First-principles data

Calculations on VPtTe4 in P2/m (+1.5% uniaxial strain along [001]) with r²SCAN+rVV10 yield a density of states within about 0.2 eV of the Fermi level of 0.425 states/eV per atom, a spin polarisation near the Fermi level of 23.40 % and a largest spin moment on one atom of 1.870 μB.